| Compound | Symmetry | Case | Functional | Result | measured |
|---|---|---|---|---|---|
| O2SbY2 | I4/mmm | on the lattice of Y2BiO2 | r²SCAN | near-Fermi-level density of states (DOS, window half-width ≈ 0.2 eV) 0.131 states/eV per atom | - |
| MoZr2TiN4 | Cmmm | - | HSE06 | near-Fermi-level density of states (DOS, window half-width ≈ 0.2 eV) 0.192 states/eV per atom | - |
| INSn | P4/nmm | - | HSE06+D3(BJ) | near-Fermi-level density of states (DOS, window half-width ≈ 0.2 eV) 0.397 states/eV per atom | - |
| Mo3N | P6_322 | - | r²SCAN | near-Fermi-level density of states (DOS, window half-width ≈ 0.2 eV) 0.646 states/eV per atom | - |
| Ru2TaW3 | Cmmm | on the lattice of TaW3Ag2 | r²SCAN | near-Fermi-level density of states (DOS, window half-width ≈ 0.2 eV) 1.209 states/eV per atom; Drude ħω_p (rms average over x, y and z) 5.410 eV; orientation-averaged ρλ product 7.682 10⁻¹⁶ Ω m² | - |
| NTi2Zn MAX phase | - | +2.4% uniaxial strain along [1-100] | r²SCAN | near-Fermi-level density of states (DOS, window half-width ≈ 0.2 eV) 0.456 states/eV per atom; strain energy 6.268 meV/atom; applied uniaxial stress (σ > 0 for tension) 6.586 GPa | - |
| SrZn | R-3m | - | PBEsol | near-Fermi-level density of states (DOS, window half-width ≈ 0.2 eV) 0.880 states/eV per atom; mean Fermi velocity ⟨v_F⟩ 3.541 10⁵ m/s; Drude ħω_p (rms average over x, y and z) 3.582 eV; intraband plasma frequency ω_p (E ∥ ab) 3.662 eV; free-carrier plasma energy in the c direction 3.416 eV; orientation-averaged ρλ product 19.11 10⁻¹⁶ Ω m² | - |
| AlGa2N2P | P3m1 | +2% biaxial strain in the (11-20) plane, other dimensions held | PBEsol | near-Fermi-level density of states (DOS, window half-width ≈ 0.2 eV) 0.097 states/eV per atom; Drude ħω_p (rms average over x, y and z) 2.135 eV; orientation-averaged ρλ product 56.83 10⁻¹⁶ Ω m²; strain energy 11.02 meV/atom; average in-plane normal stress (+ tensile, − compressive) 6.115 GPa | - |
| MnNi3S4 | P-43m | -0.75% biaxial strain in the (110) plane | v2-sregTM | near-Fermi-level density of states (DOS, window half-width ≈ 0.2 eV) 0.543 states/eV per atom | - |
| GaInSe2 | R3m | - | r²SCAN | near-Fermi-level density of states (DOS, window half-width ≈ 0.2 eV) 0.124 states/eV per atom; G_H 15.60 GPa; VRH-averaged elastic modulus E 39.64 GPa; elastic tensor component C11 75.62 GPa; elastic tensor component C12 38.53 GPa; elastic tensor component C13 16.90 GPa | - |
| BNiRh2Sc | P4/mmm | +1.5% biaxial strain in the (110) plane | TM | near-Fermi-level density of states (DOS, window half-width ≈ 0.2 eV) 0.067 states/eV per atom; average in-plane normal stress (+ tensile, − compressive) 5.203 GPa | - |
| BPd | Cmcm | - | vdW-DF-cx | near-Fermi-level density of states (DOS, window half-width ≈ 0.2 eV) 0.343 states/eV per atom; mean Fermi velocity ⟨v_F⟩ 5.412 10⁵ m/s | - |
| AgScZr2 | P4mm | - | AM05 | near-Fermi-level density of states (DOS, window half-width ≈ 0.2 eV) 1.136 states/eV per atom; mean Fermi velocity ⟨v_F⟩ 2.292 10⁵ m/s | - |
| HgPtTi | P4/nmm | on the lattice of TiPtAu | HSE12s | near-Fermi-level density of states (DOS, window half-width ≈ 0.2 eV) 0.499 states/eV per atom | - |
| MoNiSi | Imma | - | optB86b-vdW | near-Fermi-level density of states (DOS, window half-width ≈ 0.2 eV) 0.643 states/eV per atom | - |
| AuPd2Zn3 | P4/mmm | +0.5% biaxial strain in the (001) plane | PBEsol | near-Fermi-level density of states (DOS, window half-width ≈ 0.2 eV) 0.287 states/eV per atom; strain energy 0.275 meV/atom; average in-plane normal stress (+ tensile, − compressive) 0.264 GPa | - |
| HfMgNi2 | Fm-3m | - | r²SCAN+rVV10 | near-Fermi-level density of states (DOS, window half-width ≈ 0.2 eV) 0.632 states/eV per atom; mean Fermi velocity ⟨v_F⟩ 5.383 10⁵ m/s | - |
| C3Ca2Sc | Immm | - | HSE12 | near-Fermi-level density of states (DOS, window half-width ≈ 0.2 eV) 0.209 states/eV per atom | - |
| GePb2Sn | P3m1 | -2.4% biaxial strain in the (0001) plane, other dimensions held | HSE06 | near-Fermi-level density of states (DOS, window half-width ≈ 0.2 eV) 0.104 states/eV per atom; strain energy 12.62 meV/atom; average in-plane normal stress (+ tensile, − compressive) -2.538 GPa | - |
| PtPdNi2Si2 | P4mm | - | PBEsol | near-Fermi-level density of states (DOS, window half-width ≈ 0.2 eV) 0.151 states/eV per atom; G_H 74.90 GPa; VRH-averaged elastic modulus E 202.0 GPa; elastic tensor component C11 278.4 GPa; elastic tensor component C12 198.0 GPa; elastic tensor component C13 168.5 GPa | - |
| HfMoNb2 | Immm | - | AM05 | near-Fermi-level density of states (DOS, window half-width ≈ 0.2 eV) 1.111 states/eV per atom; mean Fermi velocity ⟨v_F⟩ 4.180 10⁵ m/s | - |
| AlNb6Sb | Pm-3 | - | r²SCAN | near-Fermi-level density of states (DOS, window half-width ≈ 0.2 eV) 1.291 states/eV per atom | - |
| hexagonal Sb2Te | P-3m1 | +1.5% biaxial strain in the (10-10) plane | rVV10 | near-Fermi-level density of states (DOS, window half-width ≈ 0.2 eV) 0.069 states/eV per atom; strain energy 2.490 meV/atom; average in-plane normal stress (+ tensile, − compressive) 0.758 GPa | - |
| BaPd2Sn2 | C2/m | - | LDA | near-Fermi-level density of states (DOS, window half-width ≈ 0.2 eV) 0.559 states/eV per atom | - |
| GaPS2Sc4 | P2/m | - | PBEsol | near-Fermi-level density of states (DOS, window half-width ≈ 0.2 eV) 0.311 states/eV per atom; G_H 52.95 GPa; VRH-averaged elastic modulus E 134.0 GPa; VRH Poisson's ratio 0.265; v_L (polycrystal) 6.472 km s⁻¹; polycrystalline transverse sound velocity 3.658 km s⁻¹ | - |
| Ba2Pt | R-3m | - | r²SCAN | near-Fermi-level density of states (DOS, window half-width ≈ 0.2 eV) 0.513 states/eV per atom; mean Fermi velocity ⟨v_F⟩ 4.489 10⁵ m/s; Drude ħω_p (rms average over x, y and z) 2.592 eV; intraband plasma frequency ω_p (E ∥ ab) 2.564 eV; free-carrier plasma energy in the c direction 2.647 eV; orientation-averaged ρλ product 37.44 10⁻¹⁶ Ω m² | - |
| Ba2O6TaZr | Fm-3m | on the lattice of Ba2TiTaO6 | HSE06 | near-Fermi-level density of states (DOS, window half-width ≈ 0.2 eV) 0.158 states/eV per atom | - |
| As2Ga5Sb3 | R-3m | - | PBEsol | near-Fermi-level density of states (DOS, window half-width ≈ 0.2 eV) 0.467 states/eV per atom | - |
| CoNi3 | I4/mmm | - | optB86b-vdW | near-Fermi-level density of states (DOS, window half-width ≈ 0.2 eV) 1.308 states/eV per atom; mean Fermi velocity ⟨v_F⟩ 2.517 10⁵ m/s; spin polarization P close to the Fermi level -74.97 %; largest local spin magnetic moment μ_spin 1.684 μ_B | CoNi3 (Fm-3m): ordered moment = 1.9 μB (for Co, neutron diffraction) |
| AgCuIn | I4mm | -4.5% biaxial strain in the (100) plane | TM | near-Fermi-level density of states (DOS, window half-width ≈ 0.2 eV) 0.241 states/eV per atom; mean Fermi velocity ⟨v_F⟩ 11.79 10⁵ m/s; strain energy 4.348 meV/atom; average in-plane normal stress (+ tensile, − compressive) -1.010 GPa | - |
| WC-type NNb | - | at 2.5 GPa | HSE06 | near-Fermi-level density of states (DOS, window half-width ≈ 0.2 eV) 0.026 states/eV per atom | - |
| Sr4Ga2Al | R-3m | - | PBEsol | near-Fermi-level density of states (DOS, window half-width ≈ 0.2 eV) 0.836 states/eV per atom; G_H 16.45 GPa; VRH-averaged elastic modulus E 40.53 GPa; elastic tensor component C11 49.03 GPa; elastic tensor component C12 20.75 GPa; elastic tensor component C13 9.83 GPa | - |